RPBE//rev-vdW-DF2 predicts that the dissociation of adsorbed SiF3 into adsorbed SiF2 and adsorbed F on the Ru/Si-terminated (110) surface of CsCl-type RuSi has an energy barrier for the surface reaction from the adsorbed initial state of 0.90 eV. r²SCAN+rVV10//rev-vdW-DF2 predicts that Ir(CH2CHCH2)3 dissociation into Ir(CH2CHCH2)2 and CH2CHCH2 on the Si-terminated (011) surface of IrSi (lattice axes b < a < c) (remark: this method puts whole depositions too far uphill) has a reaction energy for separately adsorbed reactants and products of -2.21 eV. DD-PBE0 on HSE06 geometries predicts that phosphorus substituting for silicon paired with a vacancy on the nitrogen sublattice in beta-silicon nitride (charge -3, spin 1/2, on the N site with 3 Si at a mean 1.74 Å, about Cs symmetry, nucleus: P with 2 Si at 2.16 Å, part of the defect and with the most spin) (remark: its atoms moved far from the named sites; the isotropic part lacks core polarization) has an A_iso(³¹P) of 1093 MHz and a b(³¹P) (A∥ = a + 2b) of 197 MHz. rev-vdW-DF2 predicts that *CH3OH → *CH3O + *H on Mo5Si3(110) (Si-terminated) has a length of the breaking O-H bond in the transition state of 1.25 Å, a ν_imag of the transition state (magnitude, slab frozen) of 1373 cm^-1, a net Bader charge of the adsorbate at the transition state of -0.33 e and a zero-point energy contribution to the forward activation barrier of -0.18 eV. HSE06 on r²SCAN geometries predicts that an O atom (bonded to 1 In, 1 Ga and 2 Zn at 1.93 to 2.22 Å) in amorphous indium gallium zinc oxide with an atomic ratio of In:Ga:Zn = 1:1:4 (defect-free, melt-quenched sample 3) (remark: such values missed their lab check; a learned potential made the glass) has an oxygen-17 quadrupolar coupling C_Q of -3.15 MHz. DFT-r2SCAN gives the oxygen self-interstitial paired with the oxygen self-interstitial in α-alumina [R-3c] (in the q = -2 charge state) a Q_O (Bader, single atom at r = 2.8 Å from the defect centre) of -1.66 e, a Q_O (Bader, single atom at r = 2.9 Å from the defect centre) of -0.86 e, a Q_Al (Bader, single atom at r = 3.1 Å from the defect centre) of 2.51 e, a Q_O (Bader, single atom at r = 3.1 Å from the defect centre) of -1.67 e, a Q_Al (Bader, single atom at r = 3.2 Å from the defect centre) of 2.51 e and a Q_O (Bader, single atom at r = 3.2 Å from the defect centre) of -1.65 e. r²SCAN with a full core hole gives an O atom (neighbours Ga at 1.86 Å (which has 5 O), Ga at 1.88 Å (6 O), In at 2.07 Å (4 O); 3.52 Å from the defect) at an O vacancy (charge 0; the missing O was bonded to 1 In and 3 Ga; nearest metals In at 1.5 Å, Ga at 1.6 Å, Ga at 2.7 Å, Ga at 2.7 Å and Ga at 3.1 Å) in amorphous indium-gallium oxide (1:1 In:Ga) (spectrum broadened by 1 eV, photon energies calibrated using the experimental ZnO peak) (remark: not checked against measurements; a learned potential made the glass; includes a lasting rearrangement of the glass) a maximum cross-section σ_max of the 1st of 4 O K-edge absorption peaks of 0.92 Mb, a σ_peak (O K-edge, 2nd of 4 peaks) of 0.91 Mb, an absolute height of the 3rd of 4 oxygen K-edge absorption peaks of 0.75 Mb and an O K-edge absorption cross section at the 4th of 4 peaks of 0.71 Mb. r²SCAN+rVV10 predicts that the reaction Si-C + H2O → Si-OH + H-C of one molecule with one Si-C bond in amorphous SiBCN with 8 at.% H (Si28B24N54C8H10 model) (at one Si–C bond (1.82 Å) chosen for its low-lying transition state, where the attacked Si has 3 N and 1 C neighbors and the leaving C has 1 B and 2 Si, at 106° and 133° to the bond) (remark: not checked against measurements; the glass is a bond-switching model; other bonds change too; this glass's gap and easiest reactions may be those of defects; counted from a lower form of the glass) has an energy of the pre-reaction complex relative to the gas-phase molecule and the bare glass of -0.70 eV. DFT-PBEsol predicts that the tetragonal (P42/nmc) phase of HfO2 doped with Cd on 6.25% of cation sites, with 3.12% of the O sites vacant for charge compensation (fully relaxed Hf30Cd2O62 supercell, one special quasi-random structure) (remark: not checked against measurements; the tetragonal cell is distorted, and is tetragonal only on average) has a shortest lattice parameter of the pseudocubic cell of 5.086 Å, an intermediate-length cell edge in the pseudocubic setting of 5.087 Å and a longest pseudocubic lattice parameter of 5.127 Å. ωB97M-V//ωB97X-D3(BJ) gives gaseous Ga(OSiH3) (name: (siloxo)gallium) (remark: not checked against measurements; more diffuse functions might bind the anion more; the ion is at best metastable) an electron affinity (adiabatic) of -0.08 eV and a vertical detachment energy of the anion of 0.10 eV. PBEsol on r²SCAN geometries gives rhodium interstitial in amorphous W2C (largest-void insertion with ionic relaxation, mean of the per-site values) (remark: the same calculation in r2SCAN missed its lab check; a learned potential made the glass; the glass settled further at some sites; other atoms move most in some hops; single hops understate the barrier to diffusion) an energy barrier of the most facile single hop of 2.26 eV and a transition-state solution energy for the easiest hop, relative to bulk rhodium of 2.49 eV. RPBE//rev-vdW-DF2 predicts that the transfer of the acetylacetonate ligand from adsorbed Al(CH3CH(CH2)CH3)2(acac) to the Al/Ir-terminated IrAl(110) surface to leave adsorbed Al(CH3CH(CH2)CH3)2 (acac: acetylacetonate) (remark: an earlier saddle may be higher; no saddle, and the path may rise further; the reactant is unbound in this method, so this means little) has an activation energy along the proposed path, from the adsorbed reactant of 0.90 eV.